First-principles data

VMoS3Se in P3m1, antimony dopant on a selenium site, 1 in 4 by PBE+D3(BJ) → substitution energy 1.76 eV
karelianite (vanadium(III) oxide), fluorine dopant on an oxygen site, 1 in 24 by AM05 (remark: doubtful: it includes the strain energy of another functional's geometry) → substitution energy 0.80 eV
Ta6SnGe in Pm-3, As substituting for Ge, 1 in 4 by PET-OMAD-S (machine-learned potential) → substitution energy 0.03 eV
RbKTiCl6 in F-43m, Sb substituting for Ti, 1 in 4 by DFT (PBEsol) → substitution energy 4.40 eV
ordered W0.5Mo0.5O3 in P4/nmm, vanadium dopant on a molybdenum site, 1 in 4 by PET-OMAD-S (machine-learned potential) → substitution energy 0.65 eV
Mg3ZnTe4 in P-43m, I substituting for Te, 1 in 16 by DFT (r2SCAN) (remark: doubtful) → substitution energy 1.30 eV
ordered Si2.5Ge0.5N4 in Pm, indium dopant on a silicon site (site 1 of 5), 1 in 10 by revPBE+D3(BJ) (remark: doubtful: it includes the strain energy of another functional's geometry) → substitution energy 6.27 eV
AlInPAs in P3m1, gallium dopant on an aluminum site (site 1 of 3), 1 in 9 by PBE+D3 (remark: doubtful: it includes the strain energy of another functional's geometry) → substitution energy 0.33 eV
AlSb in F-43m, Ga substituting for Al, 1 in 16 by DFT (PBE) (remark: doubtful: it includes the strain energy of another functional's geometry) → substitution energy 0.08 eV
ZrTiInN in P-6m2, Cd substituting for In (next to 6 In and 6 Ti), 1 in 8 by PET-OMAD-S (machine-learned potential) → substitution energy 0.46 eV
layered hexagonal AlN in P63/mmc, Ge substituting for Al, 1 in 16 by PBE+D3 (remark: doubtful: it includes the strain energy of another functional's geometry) → substitution energy 5.21 eV
zinc-blende boron antimonide, beryllium dopant on a boron site, 1 in 16 by SevenNet-l3i5 (machine-learned potential) → substitution energy -0.51 eV
AlGa2In2Sb5 in C2, silicon dopant on a gallium site (site 2 of 2), 1 in 6 by PET-OMat-S (machine-learned potential) → substitution energy 1.04 eV
Hf2CSn MAX phase in P63/mmc, B substituting for C, 1 in 8 by DFT (r2SCAN) (remark: doubtful) → substitution energy 0.75 eV
lanthanum lutetium oxide (LaLuO3) in P3m1, scandium dopant on a lutetium site, 1 in 6 by DFT (PBE) → substitution energy 0.63 eV
Al6O in R-3m, N substituting for O, 1 in 4 by DFT (LDA) (remark: doubtful: it includes the strain energy of another functional's geometry) → substitution energy 3.39 eV
ordered In0.5Sc0.5N in Cm, oxygen dopant on a nitrogen site (site 2 of 6), 1 in 18 by DFT (PBEsol) → substitution energy -2.12 eV
germanium carbide (GeC) in P3m1, boron dopant on a carbon site (site 4 of 5), 1 in 20 by DFT (LDA) (remark: doubtful: it includes the strain energy of another functional's geometry) → substitution energy 0.73 eV
Pt4GeSi in C2/m, In substituting for Si, 1 in 4 by revPBE (remark: doubtful: it includes the strain energy of another functional's geometry) → substitution energy 1.74 eV
MoWS3Se in P3m1, iron dopant on a molybdenum site, 1 in 4 by DFT (LDA) (remark: doubtful: it includes the strain energy of another functional's geometry) → substitution energy 2.51 eV
GaInSeTe in P3m1, germanium dopant on a gallium site (next to 1 In and 3 Te), 1 in 8 by PET-OMat-S+D3(BJ) (machine-learned potential) → substitution energy 0.86 eV
ordered Cd0.5Zn0.5O in P3m1, bismuth dopant on a cadmium site, 1 in 9 by PET-OMat-S (machine-learned potential) → substitution energy 0.36 eV
Mo2WS6 in Cm, vanadium dopant on a molybdenum site (site 2 of 2), 1 in 6 by DFT (LDA) (remark: doubtful: it includes the strain energy of another functional's geometry) → substitution energy -0.11 eV
ordered Zr0.5Ti0.5O2 in I-4m2, niobium dopant on a titanium site, under -1% of biaxial strain in the (001) plane, 1 in 5 by DFT (r2SCAN) (remark: doubtful: it includes the strain energy of another functional's geometry) → substitution energy 1.59 eV